Q: What does RPBE//rev-vdW-DF2 give for the reaction Ru(CH2CHCHCH2)(PhEt)* → Ru(CH2CHCHCH)(PhEt)* + H* on Ru(0001) precovered with 5.0 O per nm² (1.59 nm² cell, PhEt: ethylbenzene)?
A: The energy of the transition state relative to the gas-phase reactant is 1.14 eV and the energy of the transition state less that on the clean surface, both relative to the gas is 1.28 eV.

Q: What does optB88-vdW//rev-vdW-DF2 give for MoI4(ads) → MoI3(ads) + I(ads) on Mo(110) at a NH precoverage of 10.7 nm⁻² (surface cell area 1.12 nm²) (remark: the same calculation in rev-vdW-DF2 missed its lab check on clean surfaces' barriers; the barrier may be far too high, as the path may not begin at the reactant's lowest pose; the layer rearranges into a higher form than its reference, and a lower one may exist)?
A: The energy of the transition state relative to the gas-phase reactant is -2.35 eV.

Q: What does optB88-vdW//rev-vdW-DF2 give for the loss of one H atom from adsorbed HCOOH to the Rh(211) surface, leaving HCOO* and H*, at a chlorine precoverage of 5.6 atoms per nm² (surface cell area 1.07 nm²) (remark: the same calculation in rev-vdW-DF2 missed its lab check on clean surfaces' barriers; any barrier to entering the layer is left out)?
A: The energy of the transition state relative to the gas-phase reactant is -0.01 eV.

Q: What does rev-vdW-DF2 give for the reaction Ir(C2H4)2(Cp)* → Ir(C2H4)2* + (Cp)* on Ir(211) (remark: this method missed its lab check; the saddle has no imaginary mode on a rigid slab; it probably has a faster way to split)?
A: The energy of the transition state relative to the gas-phase reactant is -4.90 eV.

Task: estimate the RPBE//rev-vdW-DF2 result for the surface reaction AlH(CH3)2* → Al(CH3)2* + H* over Al-terminated RuAl(100) with a preadsorbed ethylcyclopentadienyl density of 2.5 per nm² (surface cell area 1.61 nm²) (remark: the layer rearranges into a higher form than its reference, and a lower one may exist; the search may have missed a lower arrangement of the layer).
Answer: energy of the transition state relative to the gas-phase reactant 1.79 eV

Task: estimate the rev-vdW-DF2 result for the reaction Rh(CH2CHCH2)(CO)2* → Rh(CH2CCH2)(CO)2* + H* on Si-terminated MnP-type RhSi(011) (axes b < a < c) precovered with 7.6 CH3 per nm² (surface cell area 1.58 nm²) (remark: this method missed its lab check on clean surfaces' barriers; the barrier may be far too high, as the path may not begin at the reactant's lowest pose; the layer rearranges into a higher form than its reference, and a lower one may exist; the search may have missed a lower arrangement of the layer; the barrier may be too low, as DFT didn't follow the whole path).
Answer: energy of the transition state relative to the gas-phase reactant 1.26 eV and energy of the transition state less that on the clean surface, both relative to the gas 2.27 eV

Q: What does optB88-vdW//rev-vdW-DF2 give for the surface step SiH3N(CH3)2* → N(CH3)2* + SiH3* on Si-terminated C54-TiSi2(111) with a preadsorbed Ti coverage of 17.6 nm⁻² (surface cell area 1.36 nm²) (remark: the same calculation in rev-vdW-DF2 missed its lab check on clean surfaces' barriers; the program warned about an electronic state)?
A: The energy of the transition state relative to the gas-phase reactant is -2.47 eV.

Task: estimate the RPBE//rev-vdW-DF2 result for the reaction AlH2(iPr-amd)* → AlH2* + iPr-amd* on Al/Cu-terminated θ-CuAl2(101) (iPr-amd: N,N'-diisopropylacetamidinate).
Answer: energy of the transition state relative to the gas-phase reactant 1.37 eV